Computed values

We ran LAK on r²SCAN geometries on an In atom (bonded to 6 O; 3.14 Å from the defect) at interstitial H (charge +1; as a hydroxyl; nearest metals Zn at 2.4 Å, Ga at 2.6 Å, Ga at 2.6 Å, In at 3.1 Å and Zn at 3.2 Å) in InGaZnO4 (amorphous, low density, 5.53 g/cm³) (remark: such values missed their lab check, which had only other elements; a learned potential made the glass) and found that its C_Q(¹¹⁵In) is 114 MHz.
When a free-standing 3.03 nm thick (110) film of Al3Sc (Pm-3m) (21 atomic layers, both faces Al-terminated, 300 K, current along [001], by projection on atomic spheres) is calculated with r²SCAN, the relative contribution of atomic layer 1 from the top (aluminum) to the ballistic conductance is 3.4 %, the ballistic conductance projected onto layer 2 from the top (Al + Sc), normalized to the total is 9.2 %, the relative contribution of atomic layer 3 from the top (aluminum) to the ballistic conductance is 2.0 %, the ballistic conductance projected onto layer 4 from the top (Al + Sc), normalized to the total is 7.7 %, the relative contribution of atomic layer 5 from the top (aluminum) to the ballistic conductance is 2.1 % and the ballistic conductance projected onto layer 6 from the top (Al + Sc), normalized to the total is 7.3 %.
When bilayer α-In2Se3 with oppositely polarized layers (tetrahedral sides outward) in AbBcA BaCcB registry (P = 4 GPa along the layer normal, ABC notation starting at the bottom, uppercase for anion sites) is calculated with LDA (remark: not checked against measurements; a layer's own planes slip at some shifts, so it may keep its form only by symmetry), the calculated band-gap energy is 0.18 eV.
We ran PBE0-D3(BJ)//ωB97X-D3(BJ) on the gas-phase dissociative ionization e⁻ + MoEtCl4 → MoEtCl3 + Cl⁺ + 2 e⁻ (remark: not checked against measurements) and found that its thermochemical reaction threshold ΔE(0 K) is 15.13 eV.
When a B atom (in B2H6; bonded to 4 H) of reacted B2H6 (rearranged) on bare Si(100) in the p(2×2) buckled-dimer reconstruction (surface coverage 0.85 nm⁻²) is calculated with PBEsol ΔSCF on r²SCAN+rVV10 geometries (remark: not checked against measurements; other products may be lower), the ΔEB(B 1s) relative to B coordinated by 4 H and one B in B2H6 gas is -2.65 eV.
When the gas-phase dissociative ionization e⁻ + NEtMe2 → NMe2⁺ + C2H5 + 2 e⁻ (parent molecule: ethyldimethylamine) is calculated with CCSD(T)//ωB97X-D3(BJ) (remark: a ground state's spin is unsure; the ion is taken intact, though it has a lower isomer), the thermochemical reaction threshold ΔE(0 K) is 12.25 eV.
We ran DD-PBE0 on r²SCAN geometries on an extra Ru atom in amorphous silicon oxycarbide with 9% C and no H (charge 0, mean over cells) (remark: not checked against measurements; the glass is a bond-switching model; an electronic state is unsure; a saddle is unconfirmed) and found that its overall barrier to travel 10 Å from the most stable position is 2.89 eV.
We ran HSE06 ΔSCF on r²SCAN+rVV10 geometries on a surface O atom (bonded to 3 Ti, and to Hf of the adsorbate; 0.5 Å below the adsorbate-free surface's top heavy atom) beside the adsorbed product of the step Hf(NMe2)4 → Hf(NMe2)3* + NMe2* on bare anatase TiO2(101) (coverage 0.86 per nm²) (remark: its lab check passed, but had no case like this; the product may have lower forms) and found that its O 1s core-level binding energy (CLBE, from the surface's pre-adsorption vacuum level, aligned to one measured peak) is 536.13 eV and its ΔBE(O 1s) vs. the substrate peak is 0.48 eV.
We ran LAK on r²SCAN geometries on a Zn atom (bonded to 4 O at 1.87 to 2.09 Å) in amorphous ternary oxide containing indium and zinc in a mole ratio of 1 to 1 (no defects, quench #3) (remark: such values missed their lab check; a learned potential made the glass) and found that its ⁶⁷Zn quadrupolar coupling constant C_Q is -25.5 MHz.
When the transition state for the gas-phase protolysis reaction In(CH3)3 + HCl → In(CH3)2Cl + CH4 (singlet-state reaction) is calculated with ωB97X-D3(BJ), the modulus of the imaginary frequency ω‡ is 740 1/cm and the overall charge on the first reactant's atoms by Hirshfeld (stockholder) partitioning is 0.08 e.
When the gas-phase silylation Ru(Me-amd)2(CO)2 + SiH4 → Ru(Me-amd)(SiH3)(CO)2 + HMe-amd (HMe-amd: N,N'-dimethylacetamidine, Me-amd: N,N'-dimethylacetamidinate) is calculated with PW6B95-D3(BJ)//ωB97X-D3(BJ) (remark: not checked against measurements), the enthalpy of activation at 298 K (singlet pathway, from separated reactants) is 55.2 kJ mol⁻¹.
We ran PBEsol ΔSCF on r²SCAN+rVV10 geometries on an N atom (in C9H24N3Zr; bonded to 2 C and Zr; N-C 1.45 to 1.47 Å, N-Zr 2.12 Å) of reacted Zr(NEtMe)4 (split into C9H24N3Zr (on O and Si) and C3H8N (on Si)) on dried amorphous SiO2 surface with strained, exposed Si and a free OH density of 1.4 nm⁻² (surface coverage 0.69 nm⁻²) (remark: its lab check passed, but had no case like this; one small patch, and a learned potential made the glass; the surface is metastable, as it has a lower form; other products may be lower) and found that its N 1s core-level binding energy (CLBE, from the surface's pre-adsorption vacuum level, aligned to one measured peak) is 402.54 eV.
We ran r²SCAN+rVV10 on the reaction WF6 → WF5* + F* at a full inhibitor layer of aniline (bound by aniline + OH* → C6H6N* + H2O; 4.5 per nm²), less one molecule per cell, on amorphous Al2O3 with 7.2 OH per nm² (1.11 nm² cell) (remark: an unconfirmed saddle; one patch of a glass that a learned potential made; the slab has a lower form) and found that its Bader net atomic charge of the reacting O at the saddle point is -1.47 e, its Bader net atomic charge of the reacting Al at the saddle point is 2.60 e, its Bader net atomic charge of the reacting W at the saddle point is 3.21 e and its Bader net atomic charge of the reacting F at the saddle point is -0.87 e.
We ran rev-vdW-DF2 on cyclo[CH(Si)CHCHCHCH] adsorbed on Ni/Si-terminated NiSi(010) (axes b < a < c) (remark: this method missed its lab check) and found that its formation energy referenced to gas-phase SiH4, CH4 and H2 is 4.39 eV.
We ran a collision-limit estimate on PBE0-D3(BJ) on the gas-phase reaction SiEt → Si + Et (remark: not checked against measurements) and found that its maximum possible log10 k∞ at 200 °C, k∞ in s⁻¹ is -13.1, its maximum possible log10 k∞ at 300 °C, k∞ in s⁻¹ is -7.9 and its maximum possible log10 k∞ at 400 °C, k∞ in s⁻¹ is -4.2.
When wurtzite AlN with Ca on 16.7% of the cation sites and Zr on 16.7% of the cation sites (stress-free, one quasi-random Al32Ca8Zr8N48 cell, uniform polarization reversal through the layered hexagonal structure) is calculated with HSE06 on r²SCAN+rVV10 geometries (remark: not checked against measurements), the ferroelectric switching barrier is 163.6 meV per formula unit.
We ran RPBE//rev-vdW-DF2 on the reaction AlCl* → Al* + Cl* on Co(0001) and found that its activation energy from the adsorbed reactant is 1.09 eV and its apparent activation energy relative to the gas-phase reactant is -1.15 eV.
When a neutral P atom interacting with a neutral La atom in vacuum (putative electronic ground state) is calculated with scalar-relativistic r²SCAN, the energy gap between the two lowest electronic configurations found at 0.3 Å is 0.18 eV, the energy gap between the two lowest electronic configurations found at 0.4 Å is 0.98 eV, the energy gap between the two lowest electronic configurations found at 0.9 Å is 0.77 eV, the energy gap between the two lowest electronic configurations found at 1 Å is 0.70 eV, the energy gap between the two lowest electronic configurations found at 1.1 Å is 0.61 eV and the energy gap between the two lowest electronic configurations found at 1.2 Å is 0.40 eV.
We ran HSE06 + Boltzmann transport with a constant mean free path on TiAl2 (#141) (geometry optimized at the r²SCAN level) (remark: not checked against measurements) and found that its transverse Lorentz-force magnetoresistance Δρ/ρ (mean over three axes, B × MFP = 100 T nm) is 2.2 %, its transverse Lorentz-force magnetoresistance Δρ/ρ (mean over three axes, B × MFP = 1000 T nm) is 52 %, its relative resistivity change from orbital motion in a longitudinal magnetic field, averaged over three axes at Bℓ = 100 T nm is 1.1 % and its relative resistivity change from orbital motion in a longitudinal magnetic field, averaged over three axes at Bℓ = 1000 T nm is 28 %.
When dissociative electron attachment to gas-phase GaBr3(CO) giving GaBr2(CO)⁻ (a weakly bound complex of fragments) + Br is calculated with r²SCAN-D4//ωB97X-D3(BJ) (remark: not checked against measurements), the thermochemical reaction threshold ΔE(0 K) is 0.68 eV.
When a freestanding 1.23-nm-diameter nanowire oriented along the [10-10] direction of TaN (#187) (wire stoichiometry Ta28N28, 56 atoms in the 1D unit cell) is calculated with PBEsol on rescaled r²SCAN geometries (remark: this method missed its lab check on elements' work functions), the work function Φ is 4.10 eV.
When ruthenium thermal ALD on the Ru(0001) surface by alternating RuOF4 and CH3OH pulses (doses: 10 Pa for 2 s then 100 Pa for 10 s, with 5 s purges) is calculated with a mean-field microkinetic model on optB88-vdW//rev-vdW-DF2 (worse than guessing on published processes) (remark: this model missed its lab check; no growth of Ru; that may be false, as this functional puts deposition too far uphill; the outcome rests on a by-product's vapour pressure, which is very unsure; a gap in growth may be false, as a full layer can jam in the model), the net Ru GPC at 200 °C is 0.00 atoms/nm².
We ran r²SCAN+rVV10 on Pd adatom on a freestanding InSe monolayer (remark: not checked against measurements) and found that its neutral defect formation energy referenced to fcc Pd is 1.28 eV.
We ran RPBE//rev-vdW-DF2 on Si-terminated tetragonal WSi2(112) with an adlayer of F atoms (surface cell area 1.24 nm²) (remark: not checked against measurements) and found that its ΔEf per adsorbate at 0.8 nm^-2 vs. F2(g), mean is -4.28 eV, its ΔEf per adsorbate at 2.4 nm^-2 vs. F2(g), mean is -4.24 eV and its ΔEf per adsorbate at 4.8 nm^-2 vs. F2(g), mean is -4.18 eV.
When gaseous CHClBr (name: bromochloromethyl radical) is calculated with ωB97M-V//ωB97X-D3(BJ) (remark: not checked against measurements), the vertical ionization potential is 8.40 eV, the electron affinity at the fixed neutral geometry is 0.51 eV, the adiabatic electron affinity (EA_a) is 1.53 eV and the negative-ion vertical detachment energy is 2.65 eV.
We ran B2GP-PLYP-D3(BJ)//ωB97X-D3(BJ) on the gas-phase ion-pair formation e⁻ + Mg(NEtMe)(OH) → Mg(OH)⁻ + NEtMe⁺ (rearranged) + e⁻ (remark: not checked against measurements) and found that its thermochemical reaction threshold ΔE(0 K) is 7.02 eV.
When gaseous Ni(CO)3(NMe3) (name: tricarbonyl(trimethylamine)nickel) is calculated with PBE0-D3(BJ)//ωB97X-D3(BJ) (remark: not checked against measurements; the double hybrid and the other functionals disagree), the vertical ionization potential is 7.29 eV and the adiabatic ionization potential is 6.82 eV.
We ran PBEsol ΔSCF on r²SCAN+rVV10 geometries on a surface Ti atom (bonded to 5 N, and to Cl of the adsorbate; 0.1 Å below the adsorbate-free surface's top heavy atom; one of 3 alike) beside reacted SiHCl3 (split into Cl2HSi (on Ti) and Cl (on Ti)) on clean TiN(100) slab (surface coverage 0.86 nm⁻²) (remark: its lab check passed, but had no case like this; its calibration, in a metal, may not carry over; other products may be lower) and found that its Ti 2p3/2 binding energy (referenced to the Fermi level, calibrated to one measured line) is 454.95 eV.
When a surface Hf atom (bonded to 6 O, and to Cl of the adsorbate; 1.8 Å below the adsorbate-free surface's top heavy atom; one of 2 alike) beside intact adsorbed Si(nPr)Cl3 on surface-hydroxylated m-HfO2(-111) (2.3 OH_t and 2.3 OH_br per nm²) (surface coverage 0.76 nm⁻²) is calculated with r²SCAN on r²SCAN+rVV10 geometries (remark: at best metastable, as a reacted form is lower), the Hf Bader charge (ground state) is 2.64 e, the atoms-in-molecules (AIM) charge on Hf with the core vacancy present and its charge counted is 2.77 e and the highest minus lowest initial-state Hf 4f7/2 core-level shift (CLS) among like atoms is 0.24 eV.
We ran r²SCAN on r²SCAN+rVV10 geometries on the reaction Si-OH + HCl → Si-Cl + H2O of one molecule with one Si-OH bond in amorphous SiO2 with one OH group to six Si (modelled as Si36O75H6) (at one 1.62 Å bond picked as typical, with the attacked Si bonded to 4 O, and the leaving O to 1 H and 1 Si at an angle of 122° to the bond) (remark: barely checked against measurements; the glass is a bond-switching model; probably about 0.2 eV too low, to judge by coupled cluster on molecules; leaves out any barrier to the bond's final parting) and found that its barrier height ΔE‡ relative to the infinitely separated molecule and glass is 1.26 eV and its activation energy relative to the molecule's lowest-energy state next to the bond is 1.38 eV.
When a Ga atom (neighbours O at 1.82, 1.83 and 1.93 Å; nearest metal Ga at 2.90 Å; 2.63 Å from the defect) with the most spin in its sphere at interstitial H (charge 0; as a hydroxyl; nearest metals Ga at 2.4 Å, Ga at 2.6 Å, Ga at 2.6 Å, Ga at 3.2 Å and Ga at 3.2 Å) in Ga2O3 (amorphous) is calculated with HSE06 on r²SCAN geometries (remark: not checked against measurements; a learned potential made the glass; this method's Ga and In couplings were 30 to 70% too small in two measured radicals; the isotropic part lacks core polarization; this form is never the stable one in HSE06), the ⁶⁹Ga isotropic hyperfine coupling constant is 2513 MHz, the smallest-magnitude principal component of the ⁶⁹Ga HFC tensor is 2436 MHz, the intermediate-magnitude ⁶⁹Ga A-tensor principal component is 2439 MHz and the largest-magnitude principal value of the ⁶⁹Ga hyperfine tensor is 2663 MHz.
We ran LAK + Boltzmann transport with a constant mean free path on Li2Rh3B2 (Pbam) (r2SCAN structure, axes c < a < b) (remark: the same calculation in r2SCAN missed its lab check; the mean Hall coefficient's sign depends on the scattering that is assumed) and found that its apparent charge-carrier density from the modulus of the mean Hall constant at 295 K is 6.99 ×10²² cm⁻³ and its Hall mobility per nm of mean free path at 295 K is 0.398 cm²/(V s).